transition-state theory on HSE06-D3(BJ)//r2SCAN+rVV10 run on Si(110) with a single hydrogen atom chemisorbed on each first-layer silicon atom, etch step (*Si)(*SiH)SiF2 + HF(g) + NH3(g) → (*SiH)SiF3 + *SiH + NH3(g) (HF breaking the Si-Si back bond, with NH3 as the proton's relay; once the site has reacted with 1 HF), 1.25 nm² cell (remark: r2SCAN+rVV10 missed its lab check on barriers) finished: log10 of the rate constant of crossing the barrier in s⁻¹ (from an intermediate, 25 °C) = 10.3, log10 of the rate constant of crossing the barrier in s⁻¹ (from an intermediate, 250 °C) = 11.3, log10 of the rate constant of crossing the barrier in s⁻¹ (from an intermediate, 600 °C) = 11.8
transition-state theory on HSE06-D3(BJ)//r2SCAN+rVV10 with a CCSD(T) cluster correction run on α-cristobalite SiO2(101) surface with 4.9 single silanols/nm², etch step (*O)3Si(CH3) + HF(g) + H2O(g) → (*O)2SiF(CH3) + *OH + H2O(g) (HF breaking the Si-O back bond, with H2O as the proton's relay), 1.63 nm² cell (remark: r2SCAN+rVV10 missed its lab check on barriers; the products lie above the transition state) finished: log base 10 of the per-second reaction rate constant of the adsorbed species at 25 °C = -15.6, log base 10 of the per-second reaction rate constant of the adsorbed species at 250 °C = -3.5, log base 10 of the per-second reaction rate constant of the adsorbed species at 600 °C = 2.9
transition-state theory on HSE06-D3(BJ)//r2SCAN+rVV10 run on otherwise hydrogen-terminated Si(111) surface, reaction Br* + H* → HBr(g) (recombinative desorption) at two neighbouring top atoms (Si-Br and Ge-H), 1.15 nm² cell (remark: r2SCAN+rVV10 missed its lab check on barriers; a state with two lone dangling bonds may have a lower, spin-polarized form; the products lie above the transition state; the saddle may be that of another motion) finished: log10[k(400 °C)/s⁻¹] = -6.0, log10[k(600 °C)/s⁻¹] = -1.4, log10[k(800 °C)/s⁻¹] = 1.5, log10[k(1000 °C)/s⁻¹] = 3.5
transition-state theory on r2SCAN+rVV10 run on H-covered Si(001)-2×1, with one P atom just under the site, reaction Si2H6(g) + H* → SiH3* + SiH4(g) (exchange with a surface group; the molecule's Si atom gives one of its own H atoms to the leaving group, and takes the surface's) at a surface Si atom, 2.36 nm² cell (remark: not checked against measurements) finished: log10[k(800 °C)/s⁻¹], starting from the adsorbed state = 4.0